Calculated properties

Within ωB97M-V//ωB97X-D3(BJ), gaseous W(CF3)Cl5 (name: pentachloro(trifluoromethyl)tungsten) is found to have a Cl 3p AO contribution to the ionized MO (vertical ionization) of 64 %, a F 2p AO contribution to the ionized MO (vertical ionization) of 11 %, a C 2p AO contribution to the ionized MO (vertical ionization) of 9 %, a W 5d AO contribution to the ionized MO (vertical ionization) of 8 %, a C 2s AO contribution to the ionized MO (vertical ionization) of 5 % and a root-mean-square (RMS) radius of the orbital from which the electron is removed in vertical ionization of 2.0 Å.

Os on Ga's site in wurtzite GaN (P63mc) (net spin 1 μB at charge +2 and 0 μB at charge +1) was studied in HISS (remark: such values missed their lab check), where its lattice relaxation energy in charge state +2, starting from the relaxed structure of charge state +1 equals 0.57 eV, its Huang–Rhys factor S for relaxation in charge state +2 from the geometry of charge state +1 equals 11, its effective phonon energy ħΩ in charge state +2, along the +2/+1 configuration coordinate equals 43 meV, its lattice relaxation energy in charge state +1, starting from the relaxed structure of charge state +2 equals 0.59 eV, its Huang–Rhys factor S for relaxation in charge state +1 from the geometry of charge state +2 equals 12 and its effective phonon energy ħΩ in charge state +1, along the +2/+1 configuration coordinate equals 44 meV.

A nearest-neighbor v_O–Mg_Si pair in alpha-quartz SiO2 (P3221) (charge 0, atom: O with 3 Si at 1.77 to 1.82 Å, 1.8 Å from the defect) was studied in r²SCAN, where its ground-state q_Bader(O) equals -1.66 e and its shift in the QTAIM atomic charge of O from its value in the defect-free crystal equals -0.04 e.

The reaction B-C + H2 → B-H + H-C of one molecule with one B-C bond in amorphous SiBCN with 8% H (modelled as Si28B24N54C8H10) (at one 1.57 Å bond picked as typical, with the attacked B bonded to 2 N and 1 C, and the leaving C to 2 B and 2 Si at angles of 108°, 113° and 114° to the bond, with the molecule beside it, before it reacts) was studied in r2SCAN+rVV10 (remark: the glass is a bond-switching model), where its B(attacked)–C(leaving) distance equals 1.57 Å, its d(B–H) between the attacked atom and the attacking atom from the molecule equals 2.47 Å, its distance d(H–H) between the molecule's attacking atom and the atom being transferred equals 0.75 Å and its leaving C–transferred H separation equals 3.14 Å.